Computed values

## anatase TiO2 [I41/amd]
PBE results
shear modulus (Hill average): 55.78 GPa
Young's modulus (Hill average): 151.7 GPa
elastic constant C11: 320.4 GPa
elastic constant C12: 149.6 GPa
elastic constant C13: 141.3 GPa
elastic constant C33: 189.9 GPa
lab value: TiO2 (phase not stated): shear modulus 110 GPa (typical, dense ceramic), Young's modulus 284.2 GPa (ceramic, pore-free)

## Ge5 N8 Si1 [R$\bar{3}$m]
PET-OMat-S+D3(BJ) (machine-learned potential) results
shear modulus (Hill average): 185.5 GPa
Young's modulus (Hill average): 437.3 GPa
highest zone-centre vibration of the computed cell: 836.1 cm⁻¹
energy of mixing from Si3N4 and Ge3N4 in the Fd-3m structure: 1.565 meV/atom
Poisson's ratio (Hill average): 0.179
Vickers hardness (empirical estimate): 28.00 GPa

## VW3Ge2Si6 [C2/m]
PET-OMAD-S (machine-learned potential) results
shear modulus (Hill average): 155.1 GPa
Young's modulus (Hill average): 369.1 GPa

## Al1 Ga1 Nd2 O6 [R$\bar{3}$]
MACE-MPA-0 (machine-learned potential) results
shear modulus (Hill average): 91.28 GPa
Young's modulus (Hill average): 234.4 GPa
highest zone-centre vibration of the computed cell: 705.0 cm⁻¹
energy of mixing from NdAlO3 and NdGaO3 in the R-3c structure: 3.070 meV/atom
Poisson's ratio (Hill average): 0.284
longitudinal speed of sound in a polycrystal: 6.553 km/s

## spinel Y$_{2}$ZnSe$_{4}$
PET-OMAD-S (machine-learned potential) results
shear modulus (Hill average): 22.02 GPa
Young's modulus (Hill average): 58.50 GPa
elastic constant C11: 81.94 GPa
elastic constant C12: 44.15 GPa
elastic constant C44: 24.39 GPa
Poisson's ratio (Hill average): 0.328

## InGa2B3N3P3 [P31m]
PET-MAD-S 1.6 (machine-learned potential) results
shear modulus (Hill average): 91.93 GPa
Young's modulus (Hill average): 230.0 GPa
highest zone-centre vibration of the computed cell: 857.5 cm⁻¹
energy of mixing from InBNP and GaBNP in the P3m1 structure: -3.758 meV/atom

## Cr2 Mg1 Se4 [Fd$\bar{3}$m]
MACE-MPA-0 (machine-learned potential) results
shear modulus (Hill average): 19.48 GPa
Young's modulus (Hill average): 53.13 GPa
elastic constant C11: 80.06 GPa
elastic constant C12: 57.50 GPa
elastic constant C44: 28.08 GPa
Poisson's ratio (Hill average): 0.364

## Ag3 Ca1 Li2 [P$\bar{3}$m1]
PET-OMat-S (machine-learned potential) results
shear modulus (Hill average): 15.57 GPa
Young's modulus (Hill average): 40.92 GPa
highest zone-centre vibration of the computed cell: 334.5 cm⁻¹
Poisson's ratio (Hill average): 0.314
longitudinal speed of sound in a polycrystal: 3.328 km/s
transverse speed of sound in a polycrystal: 1.733 km/s

## Cd2 S3 Se2 Te1 Zn4 [Cm]
Stillinger-Weber (force field) results
shear modulus (Hill average): 33.30 GPa
Young's modulus (Hill average): 86.77 GPa
highest zone-centre vibration of the computed cell: 432.6 cm⁻¹
energy of mixing from Cd2Zn4S3Te3 and Cd2Zn4S3Se3 in the Cm structure: 21.86 meV/atom
Poisson's ratio (Hill average): 0.303
longitudinal speed of sound in a polycrystal: 4.828 km/s

## GaAlPN [I212121]
PET-OMat-S (machine-learned potential) results
shear modulus (Hill average): 68.14 GPa
Young's modulus (Hill average): 170.8 GPa
highest zone-centre vibration of the computed cell: 613.1 cm⁻¹
energy of mixing from GaAlP2 and GaAlN2 in the P-4m2 structure: 147.1 meV/atom

## Bi1 Sb3 Se2 Te4 [R3m]
PET-OMat-S+D3(BJ) (machine-learned potential) results
shear modulus (Hill average): 17.54 GPa
Young's modulus (Hill average): 45.06 GPa
elastic constant C11: 65.88 GPa
elastic constant C12: 22.03 GPa
elastic constant C13: 25.13 GPa
elastic constant C33: 43.02 GPa

## Na4SrCaV8O24 [P422]
PET-OMAD-S+D3(BJ) (machine-learned potential) results
shear modulus (Hill average): 27.29 GPa
Young's modulus (Hill average): 68.77 GPa
highest zone-centre vibration of the computed cell: 971.8 cm⁻¹
energy of mixing from Na2SrV4O12 and Na2CaV4O12 in the P4/nbm structure: 0.687 meV/atom
Poisson's ratio (Hill average): 0.260
longitudinal speed of sound in a polycrystal: 5.113 km/s

## Cu6Br5Cl [P31m]
PET-OMAD-S (machine-learned potential) results
shear modulus (Hill average): 10.26 GPa
Young's modulus (Hill average): 29.01 GPa
highest zone-centre vibration of the computed cell: 234.6 cm⁻¹
energy of mixing from CuCl and CuBr in the P63mc structure: 1.694 meV/atom
Poisson's ratio (Hill average): 0.413
longitudinal speed of sound in a polycrystal: 3.610 km/s

## F4 Pb1 Sn1 [P4/mmm]
PBE results
shear modulus (Hill average): 20.41 GPa
Young's modulus (Hill average): 56.34 GPa
Poisson's ratio (Hill average): 0.381
longitudinal speed of sound in a polycrystal: 4.047 km/s
transverse speed of sound in a polycrystal: 1.777 km/s
elastic Debye temperature: 231.3 K

## HfTiSi4 [Amm2]
PET-OMAD-S (machine-learned potential) results
shear modulus (Hill average): 94.40 GPa
Young's modulus (Hill average): 229.1 GPa
Poisson's ratio (Hill average): 0.213
longitudinal speed of sound in a polycrystal: 6.419 km/s
transverse speed of sound in a polycrystal: 3.875 km/s
elastic Debye temperature: 518.2 K

## Al2 In1 N6 Y3 [P3m1]
SevenNet-0 (machine-learned potential) results
shear modulus (Hill average): 28.91 GPa
Young's modulus (Hill average): 80.10 GPa
elastic constant C11: 166.8 GPa
elastic constant C12: 87.59 GPa
elastic constant C13: 108.0 GPa
elastic constant C33: 119.6 GPa

## MgZn4CdO6 [Cm]
SevenNet-0 (machine-learned potential) results
shear modulus (Hill average): 36.27 GPa
Young's modulus (Hill average): 99.03 GPa
highest zone-centre vibration of the computed cell: 527.0 cm⁻¹
energy of mixing from MgZn5O6 and MgCd5O6 in the P31m structure: 5.385 meV/atom

## Al4 As1 Ga1 Sb4 [P1]
PET-OMat-S+D3(BJ) (machine-learned potential) results
shear modulus (Hill average): 30.72 GPa
Young's modulus (Hill average): 78.03 GPa
Poisson's ratio (Hill average): 0.270
Vickers hardness (empirical estimate): 4.639 GPa
longitudinal speed of sound in a polycrystal: 4.687 km/s
transverse speed of sound in a polycrystal: 2.631 km/s

## C1 Ge1 Si3 [Cm]
SevenNet-l3i5 (machine-learned potential) results
remark: doubtful: it relaxed to a cell whose proportions differ from the given one's by over 8%
shear modulus (Hill average): 41.46 GPa
Young's modulus (Hill average): 109.1 GPa

## Mo1 O10 V1 W2 [Cm]
MACE-MPA-0 (machine-learned potential) results
shear modulus (Hill average): 61.42 GPa
Young's modulus (Hill average): 162.6 GPa
highest zone-centre vibration of the computed cell: 894.4 cm⁻¹
energy of mixing from MoWO5 and VWO5 in the Amm2 structure: -19.75 meV/atom

## ScAlGa6O12 [P1]
SevenNet-0 (machine-learned potential) results
shear modulus (Hill average): 50.09 GPa
Young's modulus (Hill average): 135.1 GPa
highest zone-centre vibration of the computed cell: 736.7 cm⁻¹

## Ag1 Se2 Y1 [P3m1]
PET-OMAD-S+D3(BJ) (machine-learned potential) results
shear modulus (Hill average): 14.83 GPa
Young's modulus (Hill average): 41.37 GPa
elastic constant C11: 96.40 GPa
elastic constant C12: 49.65 GPa
elastic constant C13: 52.69 GPa
elastic constant C33: 87.60 GPa

## Cd2 Cl6 Cs1 K1 [Fm$\bar{3}$m]
PBEsol results
shear modulus (Hill average): 15.25 GPa
Young's modulus (Hill average): 40.07 GPa
highest zone-centre vibration of the computed cell: 297.9 cm⁻¹
Poisson's ratio (Hill average): 0.314
longitudinal speed of sound in a polycrystal: 3.932 km/s
transverse speed of sound in a polycrystal: 2.049 km/s

## Al3 As1 Ga1 In2 Sb5 [Cm]
PET-OMat-S (machine-learned potential) results
shear modulus (Hill average): 25.10 GPa
Young's modulus (Hill average): 63.59 GPa
highest zone-centre vibration of the computed cell: 316.5 cm⁻¹
energy of mixing from In2GaAl3Sb6 and In2GaAl3As6 in the Cm structure: 5.033 meV/atom
Poisson's ratio (Hill average): 0.267
Vickers hardness (empirical estimate): 3.791 GPa